Computed values

Task: estimate the DFT-PBEsol result for the tetragonal Ti4N5 (100) surface (space group #87) (6.6 Å film).
Answer: workfunction 3.29 eV

Task: estimate the hybrid DFT (HSE06) result for the tetragonal YTaGe (100) surface (space group #129) (4.0 Å film).
Answer: workfunction 3.32 eV

Q: What does rVV10 give for a two-dimensional crystal of monoclinic Hf3S2SeTe3 (space group #8) (2 layers)?
A: The workfunction is 4.95 eV.

Q: What does hybrid DFT (HSE06) give for a slab model of the (111) surface of IrRh3 (about 11 Å thick, with Co for the outermost Ir) (remark: doubtful)?
A: The workfunction is 4.74 eV.

Q: What does DFT (r2SCAN) give for a slab model of the (010) surface of Sr5Si4 (about 7 Å thick, with Ba for the outermost Sr)?
A: The workfunction is 2.79 eV.

Q: What does SCAN+rVV10 give for the monoclinic IrSb2 (010) surface (space group #14) (9.8 Å film)?
A: The workfunction is 4.87 eV.

Q: What does GAM give for a slab model of the (110) surface of PtAg3Zn4 (about 8 Å thick, with In for the outermost Ag)?
A: The workfunction is 4.10 eV.

Task: estimate the hybrid DFT (HSE06) result for the (001) surface of FePd2Ni6 (space group C2/m) (10.8 Å film) (remark: doubtful: the run may have ended in a false, metastable or unconverged electronic or spin state).
Answer: workfunction 4.21 eV

Q: What does r²SCAN+SOC give for the tetragonal TaVSi (100) surface (space group #129) (8.8 Å film)?
A: The workfunction is 4.38 eV.

Q: What does DFT-PBEsol give for the trigonal Pd2Ni2AgIn5 (11-20) surface (space group #156) (6.6 Å film)?
A: The workfunction is 4.48 eV.

Q: What does DFT (r2SCAN) give for the cubic BaZn (110) surface (space group #221) (5.6 Å film)?
A: The workfunction is 2.44 eV.

Task: estimate the r²SCAN+SOC result for Te-site Sb (site 3 of 3) in a sheet of HfZr2Se3Te3 (1 in 9).
Answer: workfunction 5.28 eV

Task: estimate the DFT-PBEsol result for the tetragonal ScHfAg4 (110) surface (space group #123) (9.9 Å film).
Answer: workfunction 4.36 eV

Q: What does HISS give for the (010) surface of Y2Hf2N3 (space group C2/m) (6.7 Å film)?
A: The workfunction is 2.96 eV.

Task: estimate the DFT (r2SCAN) result for the (11-20) surface of Mn2Co2SiGe (space group P-6m2) (7.9 Å film) (remark: doubtful).
Answer: workfunction 4.71 eV

Task: estimate the hybrid DFT (HSE06) result for Sn-site Ga in a sheet of ZrSnSe4 (25% Ga).
Answer: workfunction 6.54 eV

Q: What does DFT-PBEsol give for the trigonal Co4PdNi (11-20) surface (space group #156) (3.8 Å film)?
A: The workfunction is 4.64 eV.

Q: What does DFT-PBEsol give for the trigonal NiCu5 (10-10) surface (space group #164) (8.7 Å film)?
A: The workfunction is 4.71 eV.

Task: estimate the DFT (r2SCAN) result for the tetragonal Y5NiAu4 (101) surface (space group #123) (13.8 Å film).
Answer: workfunction 3.47 eV

Task: estimate the DFT-PBEsol result for the monoclinic PdNi4 (001) surface (space group #12) (5.3 Å film).
Answer: workfunction 4.69 eV

Task: estimate the rVV10 result for a two-dimensional crystal of monoclinic FeTa2S6 (space group #12) (1 layer).
Answer: workfunction 5.67 eV

Task: estimate the hybrid DFT (HSE06) result for the cubic RuPdAs (110) surface (space group #216) (10.1 Å film).
Answer: workfunction 4.75 eV

Task: estimate the AM05 result for the (010) face of orthorhombic AgF2 (silver(II) fluoride) (space group #60) (15.9 Å film).
Answer: workfunction 7.10 eV

Q: What does DFT (LDA) give for the orthorhombic Y2GaTe (001) surface (space group #63) (10.3 Å film)?
A: The workfunction is 3.35 eV.